First-principles data

Calculations on Sn2Ge4SiC (space group Fmm2, no. 42) ([001] axis strained uniaxially by +0.8%) with DFT (r2SCAN) yield a wavenumber of the lowest-lying optical phonon at the Brillouin zone centre (negative if imaginary) of 83.29 1/cm.
With DFT-PBEsol, we obtain for Zr3PbO8 (space group P-43m) a wavenumber of the lowest-lying optical phonon at the Brillouin zone centre (negative if imaginary) of 69.90 1/cm, a mean clamped-ion dielectric constant of 6.200, a n_∞ (orientational average) of 2.490 and a signed birefringence (n_ε − n_ω) of 0.000.
Calculations on Cu2CdTiS2Se2 (space group Fmm2, no. 42) with SevenNet-l3i5 (machine-learned potential) yield a wavenumber of the lowest-lying optical phonon at the Brillouin zone centre (negative if imaginary) of 45.44 1/cm.
Calculations on Ge5Si3 (space group Amm2) with GFN1-xTB (tight binding) yield a wavenumber of the lowest-lying optical phonon at the Brillouin zone centre (negative if imaginary) of 57.01 1/cm.
Calculations on FeCo2Ga (space group Fm-3m) (+0.8% biaxial strain in the (001) plane) with HSE03 yield a wavenumber of the lowest-lying optical phonon at the Brillouin zone centre (negative if imaginary) of 185.4 1/cm.
Calculations on In2S3 (space group R-3c) (at 4 GPa) with hybrid DFT (HSE06) yield a wavenumber of the lowest-lying optical phonon at the Brillouin zone centre (negative if imaginary) of 65.87 1/cm.
Calculations on CoPt4Ni (space group P4/mmm, no. 123) with EAM (force field) yield a wavenumber of the lowest-lying optical phonon at the Brillouin zone centre (negative if imaginary) of 58.51 1/cm.
Calculations on CuAu-ordered copper indium ditelluride (space group P-4m2, no. 115) with DFT-PBEsol yield a wavenumber of the lowest-lying optical phonon at the Brillouin zone centre (negative if imaginary) of 44.84 1/cm, a mean phonon thermal conductivity κ_ph at a temperature of 300 K of 8.815 W/m-K, a κ_lat ⊥ c at 300 K of 9.296 W/m-K, a lattice thermal conductivity parallel to c (300 K) of 7.852 W/m-K and a directionally averaged lattice thermal conductivity at 300 K without isotope scattering of 8.957 W/m-K. Experiment gives CuInTe2 (chalcopyrite, I-42d) a thermal conductivity of 4.9 W/(m K) (300 K).
Calculations on Na2ScSbSe4 (space group P2/m, no. 10) with DFT (r2SCAN) yield a wavenumber of the lowest-lying optical phonon at the Brillouin zone centre (negative if imaginary) of 61.97 1/cm, a mean clamped-ion dielectric constant of 8.305 and a n_∞ (orientational average) of 2.882.
With DFT (r2SCAN), we obtain for Sn3Ge8C (space group P3m1) a wavenumber of the lowest-lying optical phonon at the Brillouin zone centre (negative if imaginary) of 31.00 1/cm.
Calculations on AgZrRuRh (space group F-43m, no. 216) with PET-OMat-S (machine-learned potential) yield a wavenumber of the lowest-lying optical phonon at the Brillouin zone centre (negative if imaginary) of 126.5 1/cm.
With PET-OMAD-S (machine-learned potential), we obtain for Rh5Pt (space group P4/mmm, no. 123) a wavenumber of the lowest-lying optical phonon at the Brillouin zone centre (negative if imaginary) of 90.68 1/cm.
Calculations on CdNbNi2 (space group P4/mmm, no. 123) with DFT-PBEsol yield a wavenumber of the lowest-lying optical phonon at the Brillouin zone centre (negative if imaginary) of 114.3 1/cm.
With DFT-PBEsol, we obtain for CaZn3Ge (space group I4mm) a wavenumber of the lowest-lying optical phonon at the Brillouin zone centre (negative if imaginary) of 81.98 1/cm, a phonon contribution to the basal-plane electrical resistivity at 300 K of 12.71 μΩ cm, a phonon contribution to the c-axis resistivity at 300 K of 11.86 μΩ cm, an electron-phonon coupling constant λ of 0.344 and an electron mean free path at 300 K of 12.35 nm.
With PET-OMat-S (machine-learned potential), we obtain for TiPtCu2 (space group P4/mmm) a wavenumber of the lowest-lying optical phonon at the Brillouin zone centre (negative if imaginary) of 88.51 1/cm.
With hybrid DFT (HSE06), we obtain for WFe3Si2 (space group P4/mmm, no. 123) a wavenumber of the lowest-lying optical phonon at the Brillouin zone centre (negative if imaginary) of 131.2 1/cm.
With rVV10, we obtain for HfTiSe2Te2 (space group P3m1, no. 156) ((0001) in-plane biaxial strain of -1%) a wavenumber of the lowest-lying optical phonon at the Brillouin zone centre (negative if imaginary) of 22.06 1/cm.
With rVV10, we obtain for CaAgSeCl (space group R-3m) (+3% biaxial strain in the (0001) plane) a wavenumber of the lowest-lying optical phonon at the Brillouin zone centre (negative if imaginary) of 46.45 1/cm.
Calculations on LaEuPo2 (space group P4/mmm, no. 123) (under +1.5% shear between [001] and [100]) with DFT (r2SCAN) yield a wavenumber of the lowest-lying optical phonon at the Brillouin zone centre (negative if imaginary) of 38.84 1/cm.
Calculations on Ta4CuAg2 (space group Cmmm, no. 65) with hybrid DFT (HSE06) yield a wavenumber of the lowest-lying optical phonon at the Brillouin zone centre (negative if imaginary) of 60.08 1/cm.
With PET-OMat-S (machine-learned potential), we obtain for RbYS2 (space group P6_3/mmc, no. 194) ((10-10) in-plane biaxial strain of +0.75%) a wavenumber of the lowest-lying optical phonon at the Brillouin zone centre (negative if imaginary) of 41.84 1/cm.
With hybrid DFT (HSE06), we obtain for NbMoCu6 (space group P4/mmm, no. 123) a wavenumber of the lowest-lying optical phonon at the Brillouin zone centre (negative if imaginary) of 49.25 1/cm.
With hybrid DFT (HSE06), we obtain for IrRhZnAl (space group F-43m, no. 216) ((110) in-plane biaxial strain of -2.4%) a wavenumber of the lowest-lying optical phonon at the Brillouin zone centre (negative if imaginary) of 187.1 1/cm.
Calculations on Pt (platinum) (space group P6_3/mmc, no. 194) with LDA+SOC yield a wavenumber of the lowest-lying optical phonon at the Brillouin zone centre (negative if imaginary) of 35.41 1/cm.